{"compound": "C₁₂H₁₆Cl₄N₂O₆Pt", "space_group": "P-1", "method": "r2SCAN+rVV10", "mean atoms-in-molecules (AIM) charge on N [e]": -1.35, "mean atoms-in-molecules (AIM) charge on H [e]": 0.38, "mean atoms-in-molecules (AIM) charge on Pt [e]": 0.60, "mean atoms-in-molecules (AIM) charge on C [e]": 0.47, "mean atoms-in-molecules (AIM) charge on O [e]": -1.25, "mean atoms-in-molecules (AIM) charge on Cl [e]": -0.54}
{"compound": "TiNi₄S₄", "space_group": "I-42m", "method": "DFT (r2SCAN)", "mean atoms-in-molecules (AIM) charge on Ni [e]": 0.44, "mean atoms-in-molecules (AIM) charge on Ti [e]": 1.54, "mean atoms-in-molecules (AIM) charge on S [e]": -0.82}